According to PBE, ordered Sc0.5Al0.25In0.25N in No. 25 has an electron effective mass of 0.56 m_e.
According to RPBE, SiC (silicon carbide) in No. 156 (uniaxial strain ∥ [0001]: +2%) has an electron effective mass of 0.36 m_e. Experimentally, unstrained SiC (phase not stated) has an electron mass of 0.6 m_e (mean value).
According to PBEsol, ordered Hf0.5Zr0.5O2 in No. 7 (-2.4% biaxial (001) strain at constant perpendicular cell length) (remark: doubtful) has an electron effective mass of 1.24 m_e.
According to r2SCAN, cubic Cs3AlF6 in Fm-3m (+2% uniaxial strain along [111]) has an electron effective mass of 0.44 m_e.
At the r²SCAN+rVV10 level, Sc2AlN3 in No. 71 (+3% isotropic strain within the (001) plane) (remark: doubtful) shows an electron effective mass of 0.36 m_e.
At the r2SCAN level, a nanosheet of PbBi2Se4 (uniaxial strain of +1% in the sheet plane, transverse to the shortest primitive vector) shows an electron effective mass of 0.13 m_e.
According to PBEsol, Ge3Si3N8 in Pm has an electron effective mass of 0.37 m_e.
According to PBE, Ca2ZrHfO6 in P4/mmm has an electron effective mass of 0.53 m_e.
At the PBEsol level, InGa3Al2N6 in No. 146 (+1.5% isotropic strain within the (0001) plane) shows an electron effective mass of 0.19 m_e.
According to PBE, rhombohedral Al4C3 in R-3m (+1.5% biaxial strain in the (0001) plane) (remark: doubtful) has an electron effective mass of 0.35 m_e.
According to PW91+U, ordered W0.75Mo0.25O3 in No. 75 (-1% isotropic strain within the (001) plane) (remark: doubtful) has an electron effective mass of 0.29 m_e.
According to GLLB-SC, GeF2 in Pnma (+3% uniaxial strain along [010]) has an electron effective mass of 1.04 m_e.
According to LDA, ZnTiWO6 in No. 8 (uniaxial strain ∥ [100]: +1%) (remark: doubtful) has an electron effective mass of 1.51 m_e.
At the r²SCAN+D3(BJ) level, demicheleite-(Br) (bismuth sulfobromide) in No. 62 (+2.25% strain along the [010] axis, no transverse cell relaxation) shows an electron effective mass of 0.43 m_e.
At the GFN1-xTB (tight binding) level, AgCuBr2 in No. 156 (+1% isotropic strain within the (0001) plane) shows an electron effective mass of 0.52 m_e.
At the PBEsol level, β-NaFeO2-type magnesium silicon nitride (+1% isotropic strain within the (010) plane) shows an electron effective mass of 0.35 m_e.
At the PBE+D3(BJ) level, ordered W0.75Mo0.25S2 in No. 44 (uniaxial strain ∥ [100]: -1%) (remark: doubtful) shows an electron effective mass of 0.53 m_e.
At the r²SCAN+D3(BJ) level, β-germanium tetrabromide (2 GPa) (remark: doubtful) shows an electron effective mass of 2.41 m_e.
At the PBE level, oldhamite (calcium sulfide) shows an electron effective mass of 0.43 m_e.
According to PBEsol+D3(BJ), Sb2STe2 in R3m (remark: doubtful) has an electron effective mass of 0.14 m_e.
According to LDA, ordered In0.5Al1.5O3 in No. 12 has an electron effective mass of 0.36 m_e.
According to revPBE+D3(BJ), ordered Ge0.25Si0.75O2 in No. 12 (+1% biaxial (100) strain at constant perpendicular cell length) has an electron effective mass of 0.41 m_e.
According to LDA, Ta2Mo2O11 in R-3m (+2.25% uniaxial strain along [11-20]) has an electron effective mass of 0.67 m_e.
According to PBE+D3(BJ), ordered Mo0.75W0.25S2 in No. 25 (remark: doubtful) has an electron effective mass of 0.70 m_e.